{"compound": "Ru(0001)-p(2×2)-O (θ = 1/4, hcp sites)", "system": "Si atom (bonded to N and 3 C; one of 2 alike) of intact adsorbed SiMe3(NHSiMe3), coverage = 0.99/nm2", "method": "PBEsol ΔSCF on r²SCAN+rVV10 geometries", "remark": "its lab check passed, but had no case like this; the hole is probably overscreened in this small cell", "BE(Si 2p3/2) relative to the Fermi edge with single-line experimental calibration [eV]": 100.43}
{"compound": "Cl-covered α-cristobalite SiO2(101) (Cl coverage = 4.9 nm⁻²)", "method": "PBEsol ΔSCF on r²SCAN+rVV10 geometries", "remark": "its lab check passed, but had no case like this", "bulk-like Si 2p3/2 binding energy at about 5 Å depth (vacuum-level reference, calibrated using one measured line) [eV]": 108.77, "bulk-like O 1s binding energy at about 5 Å depth (vacuum-level reference, calibrated using one measured line) [eV]": 538.41}